{"formula": "Mg3ZnO4", "sg": "Pmm2", "xc": "HSE06+BSE", "n(589 nm) with excitonic effects": 1.827}
{"formula": "barium zincate", "sg": "Cmcm", "case": "at 8 GPa", "xc": "HSE06+BSE", "n(589 nm) with excitonic effects": 2.104}
{"formula": "Ra2LaSbO6", "sg": "R-3", "case": "-0.75% uniaxial strain along [11-20]", "xc": "HSE06+BSE", "n(589 nm) with excitonic effects": 2.127}
{"formula": "Al4GeHfO10", "sg": "Amm2", "case": "at 2.5 GPa", "xc": "HSE06+BSE", "n(589 nm) with excitonic effects": 1.889}
{"formula": "Ba2IBr3", "sg": "P-4m2", "xc": "HSE06+BSE", "n(589 nm) with excitonic effects": 2.055}
{"formula": "Bi2ScO4F", "sg": "C2/m", "xc": "HSE06+BSE", "n(589 nm) with excitonic effects": 2.509}
{"formula": "ordered Hf0.5Zr0.5O2", "sg": "Pmn2_1", "xc": "HSE06+BSE", "n(589 nm) with excitonic effects": 2.420}
{"formula": "strontium orthogermanate", "sg": "Ama2", "case": "-3% biaxial strain in the (010) plane", "xc": "HSE06+BSE", "n(589 nm) with excitonic effects": 1.900}
{"formula": "Sc3Al2GaN6", "sg": "P3m1", "xc": "HSE06+BSE", "n(589 nm) with excitonic effects": 2.475}
{"formula": "calcium zinc oxysulfide", "sg": "P3m1", "xc": "G0W0+BSE", "n(589 nm) with excitonic effects": 2.210}
{"formula": "LiYOS", "sg": "P4/nmm", "xc": "HSE06+BSE", "n(589 nm) with excitonic effects": 2.431}
{"formula": "KNaBa2Br6", "sg": "R3", "case": "-1.5% biaxial strain in the (0001) plane", "xc": "G0W0+BSE", "n(589 nm) with excitonic effects": 1.743}